Calculations on triclinic Cs2TlSb7 in P-1 with r2SCAN+rVV10 yield a net moment of 0.00 μB per atom. With r²SCAN, we obtain for orthorhombic BaAu2SiSe4 in I222 a volume of 27.9 Å³ per atom.